Simulation summary

r2SCAN+rVV10 run on Fe₂RhCo (#65) (remark: doubtful: it includes the strain energy of another functional's geometry) finished: formation energy from the elements = -0.2 eV atom⁻¹
PET-OMat-S (machine-learned potential) run on VCuBr2F (P2/m) finished: min. optical phonon freq. at Γ (imag. as negative) = 19.80 1/cm
r²SCAN run on Au₄Ag₂Pd₃Sb₃ (#156), at the lattice parameters of Au₄Cu₂Pd₃Sb₃ finished: near-Fermi-level density of states (DOS, window half-width ≈ 0.4 eV) = 0.445 states/eV per atom
DFT-LDA run on PdNi (#187), +1.5% biaxial strain parallel to (101̄0) finished: near-Fermi-level density of states (DOS, window half-width ≈ 0.2 eV) = 2.092 states/eV per atom, Fermi-surface average of vF = 1.932 10⁵ m/s, spin polarization near the Fermi level = -80.08 %, largest on-site spin moment = 0.822 μ_B
PET-OMAD-S (machine-learned potential) run on Ti2Ru3RhAl2 (P4/mmm) finished: formation energy from the elements = -0.8 eV atom⁻¹
GGA-PBEsol run on lithium orthozirconate (#63) finished: effective mass of electrons = 0.70 m0
GW (G0W0 from PBE) run on Ga₂AlAs₂P (#119) finished: theoretical smallest direct gap = 1.904 eV
r²SCAN run on Ba3AsBi (P63/mmc) (remark: doubtful: it includes the strain energy of another functional's geometry) finished: formation energy from the elements = -1.0 eV atom⁻¹